DFT results

Calculations on Al5Ni (C2/m) (under +4.5% of biaxial strain in the (001) plane ({111} on the underlying cubic axes)) with DFT (PBEsol) yield a density of electronic states g(E) within roughly 0.4 eV on either side of the Fermi level of 0.414 states/eV per atom.

Calculations on Al3GaO6 (R3) with DFT (PBEsol) yield a mass density of 4.631 g/cm3, an average nearest-neighbor distance of 1.873 angstrom, a unit-cell edge length a of 4.832 angstrom, a unit-cell parameter c of 13.12 angstrom and a mean nearest-neighbour (NN) distance of aluminum for a coordination number of 6 of 1.921 angstrom.

With DFT (PBEsol), we obtain for the (10-10) surface of wurtzite SiGe (P63mc) (10.3 Å film, hydrogen-capped) an electron affinity χ of 3.41 eV.

Calculations on Al4Cu2NiIr (Cmmm) with DFT (PBE) yield an atomic volume of 13.2 Å3/atom.

Calculations on a neutral Al-on-Mo antisite in Ti2MoAl (Fm-3m) (32-atom cell) with DFT (PBEsol) yield a density of electronic states g(E) within roughly 0.4 eV on either side of the Fermi level of 0.631 states/eV per atom.

Calculations on Br substituting for S (site 4 of 6) in YBi2SbS6 (Cm) (16.7% Br) with DFT-LDA yield a calculated widest band gap in the vicinity of the Fermi level of 0.724 eV and a calculated E_gap (HOMO-LUMO) of 0.000 eV.

With LAK, we obtain for a neutral La antisite on the Al site (LaAl) in AlAuLaMg (F-43m) (32-atom cell) a density of electronic states g(E) within roughly 0.4 eV on either side of the Fermi level of 0.447 states/eV per atom.

Calculations on a sheet of 2H-VS2 (P63/mmc) (4 layers) with PBE+D3(BJ) yield a work function φ of 5.97 eV.

With PBE+D3, we obtain for the neutral In self-interstitial (In_i) in In4Ba (I4/mmm) (25-atom cell, Ba-rich) (remark: doubtful: it includes the strain energy of another functional's geometry) a defect formation enthalpy ΔHf of 3.18 eV.

Calculations on a neutral Ta-site vacancy (VTa) (site 1 of 3) in Ta3Ti3C4Si2 (P3m1) (48-atom cell, from the pure elements) with DFT (PBE) yield a defect formation enthalpy ΔHf of 2.56 eV.

With r2SCAN meta-GGA, we obtain for a neutral Br antisite on the Cl site (BrCl) in Mg4AsBr3Cl2 (P31m) (30-atom cell) an average outward relaxation of the first-neighbor shell around the defect of 0.102 angstrom and a maximum atomic displacement in the host lattice of 0.102 angstrom.

Calculations on the (101) surface of SnSi2 (I41/amd) (12.0 Å film, hydrogen-capped) with PET-OMat-S (machine-learned potential) yield a γ (relative to bulk and molecular H2) of 0.113 J m-2.

With DFT (PBEsol), we obtain for a neutral Ru vacancy in Ru2FeSn (Fm-3m) (32-atom cell) a density of electronic states g(E) within roughly 0.4 eV on either side of the Fermi level of 0.767 states/eV per atom, a spin polarization around the Fermi energy of 26.06 %, a M_tot per cell of 31.17 μB and a highest spin moment of any atom of 2.991 μB.

With AM05, we obtain for a Ba dopant on a Sr site (BaSr) (site 2 of 2) in ordered Sr0.6Ca0.4O (C2/m) (1 in 9) a calculated widest band gap in the vicinity of the Fermi level of 3.124 eV and a calculated E_gap (HOMO-LUMO) of 3.124 eV.

With DFT (PBEsol), we obtain for a neutral Ge vacancy (next to 2 S and 1 Se) in a sheet of Ge2SSe (36-atom cell) a distance between the outermost atomic planes of 2.662 angstrom, an average outward relaxation of the first-neighbor shell around the defect of 0.211 angstrom and a maximum atomic displacement in the host lattice of 0.298 angstrom.

With DFT (PBE), we obtain for a neutral N antisite on the P site (NP) in Nb2Hf2C2PN (I4/mmm) (32-atom cell) a density of electronic states g(E) within roughly 0.4 eV on either side of the Fermi level of 0.409 states/eV per atom.

With MACE-MPA-0 (machine-learned potential), we obtain for a neutral Zn vacancy in MgZnSiO4 (Imma) (28-atom cell, from the pure elements) a defect formation enthalpy ΔHf of 4.16 eV.

Calculations on a Se dopant on a N site (SeN) (next to 2 Ga and 2 In) in GaIn2N2As (C2) (1 in 10) with r2SCAN meta-GGA (remark: doubtful: it includes the strain energy of another functional's geometry) yield a substitution energy of -1.24 eV.

With PBE+D4, we obtain for the (11-20) surface of LiInAsCl (R3m) (4.2 Å film) (remark: doubtful: it includes the strain energy of another functional's geometry) a surface energy γ of 0.42 J m-2.

With HSE06@PBE, we obtain for the (100) surface of MgZnF4 (Cmmm) (6.7 Å film) an ionisation energy of 11.04 eV.

With r2SCAN+rVV10, we obtain for a two-dimensional structure of ordered SnS1.25Se0.75 (P3m1) (2 layers) (remark: doubtful) an ionisation energy of 6.36 eV.

Calculations on ordered In0.5Ga0.5N (P-4m2) with AM05 yield an atomic volume of 13.3 Å3/atom.

Calculations on the (100) surface of Si3C2Ge (I-4m2) (6.5 Å film) with DFT-LDA (remark: doubtful: it includes the strain energy of another functional's geometry) yield a surface energy γ of 1.57 J m-2.

Calculations on a (11-20)-oriented surface of PdPtSbSn (P3m1) (8.2 Å film) with DFT (PBEsol) yield a surface energy γ of 1.08 J m-2.

Calculations on a Mg dopant on a Sb site (MgSb) (site 2 of 3) in a sheet of BiSb3S3Te3 (1 in 6) with LAK (remark: doubtful: it includes the strain energy of another functional's geometry) yield a substitution energy of -1.71 eV.

Calculations on a neutral Se-site vacancy (VSe) in hexagonal zinc selenide (36-atom cell) with DFT (PBEsol) yield an average outward relaxation of the first-neighbor shell around the defect of -0.314 angstrom and a maximum atomic displacement in the host lattice of 0.736 angstrom.

Calculations on SnGe (R-3m) with DFT-LDA yield a heat of formation of 0.04 eV per atom.

Calculations on Ta2Zr3C5 (R-3m) with DFT (PBEsol) yield a calculated bandgap of 0.00 eV.

Calculations on a (110)-oriented surface of CaF2-type platinum dialuminide (10.4 Å film) with r2SCAN meta-GGA yield a surface energy γ of 1.49 J m-2.

Calculations on NaLi2C3 (Imm2) with DFT (PBEsol) yield a longitudinal sound speed in the polycrystalline material of 6.051 km/s, a speed of sound (shear waves, polycrystal) of 3.296 km/s and an elastic Debye temperature θD of 451.1 K.

Calculations on a neutral O-site vacancy (VO) (site 1 of 8) in Ti2ZrHfO8 (Pm) (24-atom cell, from the pure elements) with MACE-MPA-0 (machine-learned potential) (remark: doubtful) yield a defect formation enthalpy ΔHf of 6.13 eV.

Calculations on a Cr dopant on a Ni site (CrNi) in rutile nickel fluoride (P42/mnm) (1 in 8) with BLYP (remark: not the ground state) yield a M_tot per cell of 16 μB and a highest spin moment of any atom of 2.768 μB.